[rev-vdW-DF2] decomposition of chemisorbed or physisorbed SiH3F to surface-bound SiH3 and F on Co/Si-terminated CoSi(100) (remark: this method missed its lab check; the saddle has no imaginary mode on a rigid slab; it probably has a faster way to split): reaction barrier measured from the adsorbed reactant = 0.29 eV, saddle-point energy with respect to the gaseous reactant = -0.88 eV
[rev-vdW-DF2] SiH2 adsorbed on Ni(111): shortest interfacial Si–Ni bond, adsorbate Si to surface Ni = 2.19 Å, shortest interfacial H–Ni bond, adsorbate H to surface Ni = 1.55 Å, r_max(Si–H), adsorbate-internal bonds = 1.77 Å
[LC-ωPBE-D3(BJ)/SMD//B3LYP-D4 with no outer waters and a literature proton hydration energy] reaction [NbOF3(H2O)2](aq) ⇌ [NbOF3(OH)(H2O)]⁻(aq) + H⁺(aq) (remark: the same calculation in ωB97M-V/SMD missed its lab check; the method's mean absolute error on like measurements is 4.1 log units): −log Ka at 25 °C = 1.8
[optB88-vdW//r²SCAN+rVV10] pristine Ru(0001), (cyclopentadienyl)tris(dimethylamido)hafnium adsorbed on a full inhibitor layer of benzenethiol (bound by PhSH → C6H5* + S* + ½ H2; 1.9 per nm²), supercell area of 1.57 nm² (remark: not checked against measurements): molecular ΔE_ads (negative for binding) = -1.07 eV
[HSE] rock salt titanium nitride (space group Fm-3m), r2SCAN-relaxed structure: specific Sharvin conductance, (001) plane = 1.14 ×10¹⁵ S/m², specific Sharvin conductance, (110) plane = 1.27 ×10¹⁵ S/m², specific Sharvin conductance, (111) plane = 1.32 ×10¹⁵ S/m²
[r²SCAN] sinoite (disilicon dinitride oxide), Ti_Si defect (remark: the spin is unsure): number of unpaired electrons in the 0 charge state = 0.0, number of unpaired electrons in the -1 charge state = 1, number of unpaired electrons in the -2 charge state = 0.0, number of unpaired electrons in the -3 charge state = 1, Ti local moment for q = -1 (PAW sphere) = 0.86 μ_B, Ti local moment for q = -3 (PAW sphere) = 0.81 μ_B
[r²SCAN+rVV10] amorphous Si4O5N2 network, reaction Si-N + HF → Si-F + H-N of one molecule with one Si-N bond, one site picked for a low-lying TS, d(Si–N) = 1.62 Å, ∠Si–N–Si = 142°, attacked Si bound to 3 N + 1 O, leaving N to 2 Si (remark: a learned potential made the glass): ΔZPE of the pre-reaction complex (vs. free molecule + bare glass) = 0.07 eV
[r²SCAN] O-segregated Cu(001)/TiN(001) coincidence interface, solute on the most open Cu site, one per 0.83 nm², 13:9 cell match, 33.7° rotation, TiN strain 1.5% and 1.5% (remark: not checked against measurements; an idealized interface, with no sites tried inside the TiN; the solute relaxes over 1 Å off that site): segregation energy relative to an interstitial site in bulk Cu (negative = favorable segregation) = -1.45 eV
[RPBE ΔSCF on r²SCAN+rVV10 geometries] Mo(110)-(2×1)-O (θ = 1/2, 3-fold hollow sites), F atom (bonded to H, and to Mo of the surface; donating an H bond to O) of intact adsorbed HF, θ = 0.89 nm⁻² (remark: its lab check passed, but had no case like this; at best metastable, as a reacted form is lower): F 1s binding energy (referenced to the Fermi level, calibrated to one measured line) = 686.02 eV
[rev-vdW-DF2//r²SCAN+rVV10] amorphous Si3N4 surface with 4.3 F atoms and 4.3 NH groups per nm², inhibitor layer of butanethiol (bound by BuSH → C4H9S* + H*, opening a bond of the surface), supercell area of 1.16 nm² (remark: r2SCAN+rVV10 missed its lab check on layers' densities and losses; one patch of a glass that a learned potential made; sensitive to the site; the slab has a lower form; this layer may not form): incremental reaction energy per molecule from 0 to 0.9 molecules per nm² = -1.41 eV, incremental reaction energy per molecule from 0.9 to 1.7 molecules per nm² = -1.05 eV, incremental reaction energy per molecule from 1.7 to 2.6 molecules per nm² = -0.24 eV
[DD-r²SCAN] IGZO (space group P2/m), Ga_i defect, cation-ordered structure, total magnetic moment 1 μB for q = +2 and 0 μB for q = +1, metastable configuration at q = +1 (remark: one charge is never the lowest (negative U); the same atoms are lower as another defect; such barriers missed their lab check, and real ones can be far lower): classical e⁻ capture barrier (CCD curve crossing, q_initial = +2) = 0.00 eV, Marcus electron-capture barrier, q = +2 = 0.01 eV, classical hole capture barrier at charge +1 from the configuration coordinate diagram = 1.40 eV, activation barrier for capture of a hole at charge +1, Marcus model = 1.86 eV
[r²SCAN-D4/SMD//B3LYP-D4 with 12 explicit outer waters] the aqueous equilibrium [In(H2O)6]³⁺ + C3H3N2⁻ ⇌ [In(C3H4N2)(OH)(H2O)4]²⁺ + H2O, ligand, in any protonation state: pyrazole (remark: the same calculation in ωB97M-V/SMD missed its lab check; the method's mean absolute error on like measurements is 1.9 log units; a structure keeps a stray imaginary mode): log10 of the complex formation constant at 25 °C = 12.1
[HSE] monoclinic HfO2 (space group P21/c), F on O's site next to Si on Hf's site, in its lowest form at each charge (remark: not checked against measurements): relaxation volume in charge state -1 with the Fermi level at the valence band maximum = 8.4 Å³, ΔV_rel (q = -1, EF = EC) = 8.4 Å³, gradient of formation energy against tensile biaxial strain, (001) plane, charge -1, p-type limit (EF at VBM) = -108 meV/%, dE_f/dε (uniaxial stress ∥ [100], tensile ε > 0, q = -1, EF = E_VBM) = -109 meV/%
[RPBE] substitutional Ru on the Al site at the Σ3 (111)[1-10] symmetric tilt grain boundary of CsCl-type RuAl, one antisite atom per 0.62 nm² (remark: not checked against measurements): energy of the solute at its most stable segregation site minus that on a substitutional site in bulk RuAl = -0.52 eV
[r²SCAN+rVV10//rev-vdW-DF2] cyclo[CH(SiI3)CHCHCHCH]* → cyclo[CH(SiI2)CHCHCHCH]* + I* on the Si-terminated (10-12) surface of TaSi2 (remark: the same calculation in rev-vdW-DF2 missed its lab check): reaction barrier measured from the adsorbed reactant = 1.10 eV, saddle-point energy with respect to the gaseous reactant = -0.56 eV
[DD-PBE0 on HSE06 geometries] c-silicon, nearest-neighbor S_Si–C_Si pair, charge +1, spin 1/2, about C3v symmetry, nucleus: Si with 4 Si at 2.34 to 2.41 Å, 3.75 Å from the atom with the most spin, mean of 6 alike (remark: sensitive to the k-mesh): N↑ − N↓ in the atom's Voronoi cell = 0.012 electrons
[LAK + a wind-force scattering model] Pd2Al3 intermetallic (space group P-3m1), jump of one matrix aluminum atom into an adjacent vacant aluminum site, migration path within the Al 2d sublattice, length 2.86 Å, fractional vector [0.33, 0.67, -0.29] (remark: the same calculation in r2SCAN missed its lab check; its sign is often wrong in transition metals): electron-wind coefficient K = Z*_wind ρ for current along the jump (negative for a push along the electron flow) = -152 μΩ-cm
[rev-vdW-DF2] As substituting for one Rh atom 2.2 Å beneath the stepped Rh(211) surface (remark: this method missed its lab check on pure metals): substitution energy E_sub with AsH3 gas minus 3/2 H2 as the As reservoir and solid Rh as the Rh reservoir = -1.11 eV, segregation energy relative to the equivalent site 4.5 Å below the surface (negative if this site is favored) = -0.36 eV
[r²SCAN+rVV10] wz-AlN:Ga,Lu with 12.5% Ga and 12.5% Lu as percentages of all cation sites, fully relaxed, single Al36Ga6Lu6N48 SQS: effective coordination of N atoms = 3.8, average bond distance of N to its bonded neighbors = 1.921 Å
[DFT-LDA] vacancy-compensated Mg-doped Hf0.5Zr0.5O2 in the antipolar Pbca structure, 3.12% Mg on cation sites, 1.56% V_O on O sites, polar-phase (001) in-plane lattice, ε∥ = -3%, this phase in its lowest-energy epitaxial orientation, single quasirandom Zr16Hf15MgO63 supercell (remark: not checked against measurements): shortest edge length of the pseudo-cubic unit cell = 4.846 Å, second-longest pseudocubic lattice parameter = 5.032 Å, maximum pseudocubic lattice parameter = 5.237 Å
[B2GP-PLYP-D3(BJ)//ωB97X-D3(BJ)] gas-phase ion-pair formation e⁻ + RhCp(C2H4) → Rh(C2H4)⁺ + Cp⁻ + e⁻ (remark: not checked against measurements): 0 K thermochemical limit for the reaction = 8.85 eV
[scalar-relativistic ωB97M-V] an isolated pair of neutral Ni and W atoms, lowest electronic state found, relative to the separate atoms (remark: not checked against measurements; lacks spin-orbit coupling, which matters here): E_int at R = 1.6 Å = 4.957 eV, E_int at R = 1.8 Å = 0.670 eV, E_int at R = 2 Å = -0.884 eV
[ωB97M-V//ωB97X-D3(BJ)] capture of a free electron by vapor-phase RuH(PF3)4 with dissociation to RuH(PF3)3⁻ + PF3 (remark: not checked against measurements): 0 K thermochemical limit for the reaction = -1.13 eV
[transition-state theory on ωB97M-V//r²SCAN+rVV10] hydroxylated monoclinic ZrO2(-111), with 4.5 bridging OH per nm², reaction O-H* + HfCl4 → O-HfCl3* + HCl at a full inhibitor layer of butylphosphonic acid (bound by BuPO3H2 + OH* → PC4H10O3* + H2O; 4.5 per nm²), less one molecule per cell,, 1.33 nm² cell, gas at 10 Pa (remark: not checked against measurements; from a constrained structure, not a true saddle; other bonds change too; the reference layer relaxed to a lower form; the separated products may be too high; the true top may be higher; with estimated vibrations): log10 of the net rate per site in s⁻¹ at 150 °C, for this reaction in the absence of competing ones = -0.2, log10 of the net rate per site in s⁻¹ at 250 °C, for this reaction in the absence of competing ones = -0.3, log10 of the net rate per site in s⁻¹ at 350 °C, for this reaction in the absence of competing ones = -0.2
[r²SCAN + T-matrix and Boltzmann transport] wurtzite ZnO (space group P63mc), V on Zn's site, charge +3, no free-carrier scattering, 1e20 defects/cm³, averaged over directions (remark: this method missed its lab check on dopants that give free carriers; the defect's scattering is probably a little low): phonon thermal conductivity degradation (T = 300 K) = 46 %, thermal resistivity increment ΔW (300 K) = 18 m K/kW
[CCSD(T)//ωB97X-D3(BJ)] the gas-phase dissociative ionization e⁻ + WOF2 → WOF + F⁺ + 2 e⁻ (remark: not checked against measurements): 0 K thermochemical limit for the reaction = 23.44 eV
[transition-state theory on r²SCAN+rVV10 (no better than guessing on published processes)] bare Ru(0001) versus methylated amorphous SiO2 (a model of SiOCH), with 2.8 Si-CH3 and 1.4 OH per nm², initial uptake of bis(ethylcyclopentadienyl)ruthenium after the inhibitor aniline (100 Pa; a layer with a one-molecule gap in each cell wherever it stays), precursor at 10 Pa (remark: this method missed its lab check on sticking probabilities; first steps on ideal surfaces, not a film's selectivity; one patch of a glass that a learned potential made; the limits are for a further step that takes 1 s or no time; the slab may have a lower form; this approach missed its lab check on selectivity; uptake on Ru(0001) may be too high; uptake on SiOCH is rough): lower bound on log10(r_uptake on Ru(0001) / r_uptake on SiOCH) at 150 °C = 18.8, upper limit of log10(R_Ru(0001)/R_SiOCH) for uptake at 150 °C = 22.8
[HISS] O interstitial in amorphous In-Ga-Zn-O (In:Ga:Zn = 1:3:6), peroxide dumbbell when relaxed at charge 0, O–Zn bonds of 1.96/1.98 Å at one end and 2.01/2.07 Å at the other, εF at CBM, vs. ½O2 (remark: a learned potential made the glass; not checked against measurements, and a related check on crystals missed; one site in one model; includes a lasting rearrangement of the glass): energy of formation for charge state 0 = 0.76 eV
[transition-state theory on r²SCAN-D4//PBE0-D3(BJ)] gas-phase reaction AsH2(iPr) → AsH3 + propene (remark: not checked against measurements): log10 of the HPL rate constant k∞ in s⁻¹ at 200 °C = -11.8, log10 of the HPL rate constant k∞ in s⁻¹ at 300 °C = -7.3, log10 of the HPL rate constant k∞ in s⁻¹ at 400 °C = -4.2
[transition-state theory on rev-vdW-DF2//r²SCAN+rVV10] 4H-SiC(0001) slab with every top-layer silicon atom terminated by one hydrogen atom, reaction Si-H* + HfCl4 → Si-HfCl3* + HCl, in-plane cell area 0.98 nm², pressure of the gas 10 Pa (remark: this method missed its lab check on sticking probabilities; on the hexagonally stacked one of this polytype's two terraces; with estimated vibrations): log10 of the net rate per site in s⁻¹ at 150 °C, for this reaction in the absence of competing ones = -30.0, log10 of the net rate per site in s⁻¹ at 250 °C, for this reaction in the absence of competing ones = -24.3, log10 of the net rate per site in s⁻¹ at 350 °C, for this reaction in the absence of competing ones = -20.5, log10 of the net rate per site in s⁻¹ at 450 °C, for this reaction in the absence of competing ones = -17.7
[TASK on r²SCAN geometries] heavily tellurium-doped GaN (P63mc, 2.78% of the nitrogen replaced, 1.2×10²¹ dopant atoms/cm³), periodic dopants in the neutral charge state, lattice vectors of the r2SCAN-relaxed undoped host, spin-orbit effects omitted (remark: the same calculation in HSE06 missed its lab check): rigid-band blue shift of the absorption edge of the undoped host at the same electron density = 1.516 eV, rigid-band electron optical effective mass of the undoped host at equal carrier density = 0.445 m_e, unscreened plasma energy of the undoped host in the rigid-band approximation at the same electron concentration = 1.95 eV
[r²SCAN+rVV10] clean NiSi(010) (Pnma setting, b the shortest axis), C atom (bonded to H and 2 C, and to Si of the surface; one of 2 alike) of intact adsorbed NiCp2, θ = 0.89 nm⁻² (remark: the thin slab distorts; the surface is metastable, as it has a lower form; partly dissociated, with a bond stretched by over 18%): bond length d(C-H) = 1.09 Å, smallest bonded C–C distance = 1.52 Å, maximum C–C bond length = 1.57 Å, C(adsorbate)-Si(surface) bond distance = 1.94 Å, height above the topmost non-hydrogen atom of the adsorbate-free surface = 1.8 Å